At the LAK on r²SCAN geometries level, a Ga atom (bonded to 5 O; 3.57 Å from the defect) at interstitial H (charge -1; as H on metal; nearest metals Ga at 1.5 Å, Ga at 2.7 Å, Ga at 2.8 Å, Ga at 2.9 Å and Ga at 3.1 Å) in amorphous oxide of In and Ga in the atomic ratio 1:5 (remark: such values missed their lab check; a learned potential made the glass; usually not the lowest form at this charge) shows a NQCC C_Q for Ga-71 of 19.9 MHz.
At the HSE06 on r²SCAN geometries level, a Ga atom (bonded to 5 O; 3.27 Å from the defect) (the lower in coupling of 2 such) at an O vacancy (charge 0; the missing O was bonded to 3 Ga; nearest metals Ga at 1.5 Å, Ga at 1.5 Å, Ga at 2.4 Å, Ga at 2.9 Å and Ga at 3.3 Å) in amorphous oxide of Ga and Zn in the atomic ratio 5:1 (remark: such values missed their lab check; a learned potential made the glass) shows a NQCC C_Q for Ga-71 of 14.1 MHz.